DFT results

When Ir_Ru in intermetallic WRuNi2 (P4/mmm) (1-in-8 replacement) is calculated with DFT-LDA, the density of states within about 0.4 eV of the Fermi level is 0.779 states/eV per atom.
When intermetallic Fe4Ni (R-3m) is calculated with r2SCAN meta-GGA, the volume is 11.8 Å³ per atom.
When a (1 0 1) slab of intermetallic Zr4CoPt (P4/mcc) (t_film = 6.2 Å) is calculated with DFT-LDA, the work function is 3.33 eV.
When a (0 0 1) slab of intermetallic Ti3Ni (Cmcm) (t_film = 6.1 Å) is calculated with r2SCAN meta-GGA, the mean distance to the nearest neighbour is 2.497 Å, the distance between the film's outermost nuclei is 4.051 Å and the shortest distance between two atoms is 2.370 Å.
When Ta_Zr (7-fold site) in zirconium germanide Zr5Ge4 (P6_3/mcm) (1-in-20 replacement) is calculated with vdW-DF3-opt2 (remark: doubtful: it includes the strain energy of another functional's geometry), the substitution energy is 1.13 eV.
We ran HISS on CaPdTeO6 (P312) and found that its computed band gap is 4.57 eV.
We ran r2SCAN meta-GGA on Co_Ga in Sr3Ga3Ge2NbO14 (P321) (1-in-6 replacement) (remark: doubtful: two programs disagree under PBEsol) and found that its substitution energy is 2.61 eV.
We ran HSE06 hybrid DFT on a (110) film of Sc3GaO (about 13 Å thick (on the ordered crystal's own axes)) and found that its computed band gap is 0.00 eV.